{"formula": "InP(100)-(2×2), ending in P dimers with one H each", "case": "etch step *In + *PH2 + HF(g) → *In-F + PH3(g) (HF turning PH2 into PH3; once the site has reacted with 1 HF), 1.39 nm² cell", "xc": "HSE06-D3(BJ)//r2SCAN+rVV10", "remark": "not checked against measurements; the product is barely a minimum", "E(adsorbed products) − E(separated reactants) [eV]": 0.08}
{"formula": "reaction Rh(EtCp)(cod)* + O* → Rh(EtCp)* + cyclo[CH(O)CH2CH2CHCHCH2CH2CH]* on Rh(111)", "case": "cod: 1,5-cyclooctadiene", "xc": "r2SCAN+rVV10//rev-vdW-DF2", "remark": "this method puts whole depositions too far uphill; the slab's lower magnetic state isn't used", "surface reaction energy ΔE, each adsorbate in its own cell [eV]": -0.99}
{"formula": "Si0.5Ge0.5(100)-(2×1), with one H on each dimer atom", "case": "reaction aniline → NHPh* + H* (by N-H scission, opening one of the surface's Si-Ge bonds), 1.22 nm² cell", "xc": "r2SCAN+rVV10", "remark": "not checked against measurements; one random arrangement of the alloy", "reaction energy from the separated reactants to the adsorbed products [eV]": -0.50}
{"formula": "reaction Mo(cyclo[C(CH2CH2)CHCHCHCH])(EtCp)* → Mo(EtCp)* + cyclo[C(CH2CH2)CHCHCHCH]* on Mo(110)", "xc": "optB88-vdW//rev-vdW-DF2", "remark": "this method puts whole depositions too far uphill", "surface reaction energy ΔE, each adsorbate in its own cell [eV]": -0.14}
{"formula": "a-SiO₂ with an OH site density of 4.1 sites/nm²", "case": "reaction BuPO3H2 → O2P(OH)Bu* + H* (by O-H scission, opening one of the surface's Si-O bonds; BuPO3H2 = butylphosphonic acid), supercell area of 1.45 nm²", "xc": "HSE06-D3(BJ)//r2SCAN+rVV10", "remark": "not checked against measurements; one patch of a glass that a learned potential made; the slab has a lower form", "annealed-surface reaction energy, separated reactants to adsorbed products [eV]": -1.51}
{"formula": "NiAl(110) with 4.3 Cl per nm² on its terrace", "case": "etch step *NiCl + *Cl → NiCl2(g) (the Ni is an adatom, and takes Cl from the terrace), 0.92 nm² cell", "xc": "rev-vdW-DF2//r2SCAN+rVV10", "remark": "not checked against measurements; the open-shell product is less sure", "ΔEr for forming the separated products [eV]": 2.94, "E_des of the product from its lowest-energy adsorbed state found [eV]": 3.08}
{"formula": "the reaction SiIN(C(CH3)(NCH3))(CH3)* → SiN(C(CH3)(NCH3))(CH3)* + I* on Sc/Si-terminated ScSi(010) (axes c < a < b)", "xc": "RPBE//rev-vdW-DF2", "remark": "not checked against measurements; the program warned about an electronic state", "surface reaction energy ΔE, each adsorbate in its own cell [eV]": -1.60}
{"formula": "m-HfO₂(1̄11) surface with mixed hydroxylation, 2.3 bridging and 2.3 terminal OH per nm²", "case": "reaction O-H* + Hf(MeCp)2Me(OMe) → O-Hf(MeCp)2(OMe)* + CH4 (first ligand exchange), surface supercell of 1.31 nm²", "xc": "ωB97M-V//r2SCAN+rVV10", "remark": "not checked against measurements; other bonds change too", "ΔE_rxn from the separated reactants to the separated products [eV]": -2.85, "reaction energy excluding product desorption (separated reactants to adsorbed products) [eV]": -3.25, "product desorption energy [eV]": 0.40}
{"formula": "reaction Ni(cyclo[CCHCHCHCH])* → Ni* + cyclo[CCHCHCHCH]* on Ni-terminated δ-Ni2Si(100) (axes b < a < c)", "xc": "optB88-vdW//rev-vdW-DF2", "remark": "this method puts whole depositions too far uphill", "surface reaction energy ΔE, each adsorbate in its own cell [eV]": 0.34}
{"formula": "SiFI₂* ⟶ SiFI* + I* at the Si-terminated (011) facet of RhSi (MnP structure type, lattice constants b < a < c)", "xc": "rev-vdW-DF2", "remark": "not checked against measurements", "surface reaction energy ΔE, each adsorbate in its own cell [eV]": -0.56}
{"formula": "F-covered Ge(111)", "case": "reaction H2(g) + F* → H* + HF(g) (exchange with a surface group; the two bonds swap partners) at a surface Ge atom, 1.25 nm² cell", "xc": "rev-vdW-DF2//r2SCAN+rVV10", "remark": "not checked against measurements; a state may be no true minimum", "reaction energy excluding product desorption (separated reactants to adsorbed products) [eV]": -0.08, "product desorption energy [eV]": 0.21}
{"formula": "uncovered Ru(0001) surface", "case": "reaction Si2H6 → SiH3* + SiH3* (dissociative adsorption), surface supercell of 1.01 nm²", "xc": "r2SCAN+rVV10", "remark": "not checked against measurements; other bonds change too", "ΔE_rxn from the separated reactants to the product [eV]": -5.98}
{"formula": "the reaction HF* → F* + H* on Al/Co-terminated CoAl(110)", "xc": "optB88-vdW//rev-vdW-DF2", "remark": "not checked against measurements", "surface reaction energy ΔE, each adsorbate in its own cell [eV]": -1.38}
{"formula": "I atom transfer from adsorbed Al(CH₃)₂ClI to the Al-terminated Al₃Ti(110) surface, leaving Al(CH₃)₂Cl*", "xc": "optB88-vdW//rev-vdW-DF2", "remark": "this method puts whole depositions too far uphill; an adsorbate has partly split", "surface reaction energy ΔE, each adsorbate in its own cell [eV]": 0.09}
{"formula": "AlN(0001) with a mixed 3:1 NH₂:NH₃ termination, one group on every top Al atom", "case": "reaction N-H* + HfCp(OMe)3 → N-Hf(C5H5)(OMe)2* + MeOH (HfCp(OMe)3 = (cyclopentadienyl)trimethoxohafnium), supercell area of 1.00 nm²", "xc": "ωB97M-V//r2SCAN+rVV10", "remark": "not checked against measurements; the polar slab has an unscreened field", "reaction energy from the separated reactants to the adsorbed products [eV]": -0.46, "ΔE_rxn (separated reactants → separated products) [eV]": -0.42, "by-product desorption energy [eV]": 0.04}
{"formula": "amorphous Si₃N₄ with 4.3 NH₂ and 4.3 NH per 100 Å² of surface", "case": "reaction [CH3O3S]* + Hf(NMe2)4 → NMe2* + [CH3O3S]Hf(NMe2)3 (Hf(NMe2)4 = tetrakis(dimethylamido)hafnium) at a full inhibitor layer of methanesulfonic acid (bound by MeSO3H + NH2* → CH3SO3* + NH3; 3.4 per nm²), supercell area of 1.16 nm²", "xc": "rev-vdW-DF2//r2SCAN+rVV10", "remark": "not checked against measurements; its edge-sharing tetrahedra may be unusually reactive; one patch of a glass that a learned potential made; the slab has a lower form", "reaction energy from the separated reactants to the adsorbed products [eV]": -1.12, "ΔE_rxn (separated reactants → separated products) [eV]": -0.44}
{"formula": "clean (0001) surface of cobalt", "case": "reaction Ru(tmm)(CO)3 → Ru(tmm)(CO)2* + CO* (Ru(tmm)(CO)3 = tricarbonyl(trimethylenemethane)ruthenium) at a full inhibitor layer of bis(dimethylamino)dimethylsilane (bound by SiMe2(NMe2)2 → SiC6H17N2* + ½ H2; 0.7 per nm²), supercell area of 1.47 nm²", "xc": "optB88-vdW//r2SCAN+rVV10", "remark": "not checked against measurements", "reaction energy from the separated reactants to the adsorbed products [eV]": -2.42}
{"formula": "otherwise hydrogen-terminated Si(001) 2x1 surface", "case": "reaction GeH2(g) → GeH2* (addition to dangling bonds; the Ge atom bridges the two sites) at the two atoms of one dimer (bare Si and bare Si), surface supercell of 2.36 nm²", "xc": "HSE06-D3(BJ)//r2SCAN+rVV10 with a CCSD(T) cluster correction", "remark": "not checked against measurements", "ΔE_rxn from the separated reactants to the product [eV]": -2.99}
{"formula": "a-LaAlO₃", "case": "reaction La-O + HF → La-F + H-O of one molecule with one La-O bond, for cleavage of one typical La–O bond of length 2.5 Å, La center bound to 8 O, departing O bound to 1 Al and 3 La, angles at O of 92°, 98° and 104° to the bond", "xc": "r2SCAN+rVV10", "remark": "this method missed its lab check on reaction energies; a learned potential made the glass; other bonds change too; the search is unsure in glasses with a metal; the molecule falls apart with no barrier", "energy change on reaction, starting from the free gas and the gas-free glass (negative when favoured) [eV]": -1.15}
{"formula": "amorphous SiBCN with 8 at.% H (Si₂₈B₂₄N₅₄C₈H₁₀ model)", "case": "reaction B-N + H2O → B-OH + H-N of one molecule with one B-N bond, scission of a representative 1.43 Å bond, with 3 N around the attacked boron and 3 B around the leaving nitrogen, whose other bonds lie 111° and 123° from it", "xc": "r2SCAN on r2SCAN+rVV10 geometries", "remark": "the same calculation in r2SCAN+rVV10 missed its lab check on reaction energies; the glass is a bond-switching model; this glass's gap and easiest reactions may be those of defects; the attacked bond doesn't fully break", "energy change on reaction, starting from the free gas and the gas-free glass (negative when favoured) [eV]": 0.46}
{"formula": "amorphous TiO2 with 4.1 OH per nm²", "case": "reaction O-H* + Mo(cht)(CO)3 → O-Mo(CO)3(cht·H)* (Mo(cht)(CO)3 = tricarbonyl(cycloheptatriene)molybdenum), 1.46 nm² cell", "xc": "optB88-vdW//r2SCAN+rVV10", "remark": "not checked against measurements; one patch of a glass that a learned potential made", "reaction energy from the separated reactants to the adsorbed products [eV]": -1.09}
{"formula": "a-SiCN:H (39 at.% H, Si₃₆N₂₂C₂₈H₅₄)", "case": "reaction Si-CH3 + HBr → Si-Br + CH4 of one molecule with one Si-CH3 bond, single typical site: bond length 1.87 Å, Si under attack with 1 H and 3 C neighbors, departing C with 3 H and 1 Si neighbors at 105°, 113° and 114° to the bond", "xc": "r2SCAN on r2SCAN+rVV10 geometries", "remark": "the same calculation in r2SCAN+rVV10 missed its lab check on reaction energies; the glass is a bond-switching model", "reaction energy (relative to the gas-phase molecule and pristine glass, by-product in the gas phase, negative if exothermic) [eV]": -1.17}
{"formula": "CHCHCHC(a) → CHCHC(a) + CH(a), θ-CuAl₂(001), Al termination", "xc": "r2SCAN+rVV10//rev-vdW-DF2", "remark": "not checked against measurements", "surface reaction energy ΔE, each adsorbate in its own cell [eV]": -0.17}
{"formula": "the reaction AlH(CH3)2* + TiBr4* → AlH(CH3)2Br* + TiBr3* on Al-terminated γ-TiAl(110)", "xc": "optB88-vdW//rev-vdW-DF2", "remark": "this method puts whole depositions too far uphill; a bond is so stretched that an adsorbate may be little more than its pieces", "surface reaction energy ΔE, each adsorbate in its own cell [eV]": 0.23}
{"formula": "cyclo[CH(SiI)CHCHCHCH]* -> (Cp)* + SiI* on Si-terminated TaSi₂(101̄2)", "xc": "RPBE//rev-vdW-DF2", "remark": "not checked against measurements", "surface reaction energy ΔE, each adsorbate in its own cell [eV]": -0.28}
{"formula": "SiCl₂N(C(CH₃)(NCH₃))(CH₃)* → Me-amd* + SiCl₂* on the Si-terminated NiSi₂(111) surface", "case": "Me-amd: N,N'-dimethylacetamidinate", "xc": "optB88-vdW//rev-vdW-DF2", "remark": "not checked against measurements", "surface reaction energy ΔE, each adsorbate in its own cell [eV]": 0.16}
{"formula": "bare Cu(111)", "case": "reaction Ru(EtCp)2 → Ru(EtCp)* + EtCp* (Ru(EtCp)2 = bis(ethylcyclopentadienyl)ruthenium), 0.88 nm² cell", "xc": "rev-vdW-DF2//r2SCAN+rVV10", "remark": "not checked against measurements", "reaction energy from the separated reactants to the adsorbed products [eV]": -0.23}
{"formula": "uncovered Ir(111) surface", "case": "reaction SiH3* → SiH2* + H* (further dissociation; following SiH4 → SiH3* + H*; the grafted Si is bonded to three Ir of the surface), surface supercell of 1.02 nm²", "xc": "rev-vdW-DF2//r2SCAN+rVV10", "remark": "not checked against measurements; a ligand had already left the adsorbed group, unlike in the equation; the starting fragment isn't quite the equation's", "reaction energy ΔE [eV]": -0.61, "ΔEr to the product at the lowest-energy site found [eV]": -0.66}
{"formula": "Al(111) with 3.6×10¹⁴ I/cm² on its terrace", "case": "etch step *AlI + *I → AlI2(g) (the Al is an adatom, and takes I from the terrace), cell area 1.10 nm²", "xc": "rev-vdW-DF2//r2SCAN+rVV10", "remark": "not checked against measurements; another form of the site takes a further ligand with no barrier; other bonds change too", "ΔE to the adsorbed final state, prior to desorption [eV]": -0.26}
{"formula": "a-HfAl₂O₅", "case": "reaction Al-O + HF → Al-F + H-O of one molecule with one Al-O bond, scission of a representative 1.84 Å bond, with 6 O around the attacked aluminum and 3 Al around the leaving oxygen, whose other bonds lie 98° and 105° from it", "xc": "rev-vdW-DF2 on r2SCAN+rVV10 geometries", "remark": "the same calculation in r2SCAN+rVV10 missed its lab check on reaction energies; a learned potential made the glass; other bonds change too; the search is unsure in glasses with a metal; the molecule splits at another bond first; the attacked bond doesn't fully break", "energy change on reaction, starting from the free gas and the gas-free glass (negative when favoured) [eV]": -0.02}
{"formula": "B2* ⟶ 2 B* on NbSi₂(101̄2) with Si termination", "xc": "r2SCAN+rVV10//rev-vdW-DF2", "remark": "not checked against measurements", "surface reaction energy ΔE, each adsorbate in its own cell [eV]": -0.73}
{"formula": "a-Al₂O₃ with an OH site density of 7.2 sites/nm²", "case": "reaction O-H* + Ru(PhEt)(Et-chd) → O-Ru(PhEt)(Et-chd·H)* (Ru(PhEt)(Et-chd) = (1-ethyl-1,4-cyclohexadiene)(ethylbenzene)ruthenium), supercell area of 1.11 nm²", "xc": "ωB97M-V//r2SCAN+rVV10", "remark": "not checked against measurements; one patch of a glass that a learned potential made; the slab has a lower form", "reaction energy from the separated reactants to the adsorbed products [eV]": -0.43}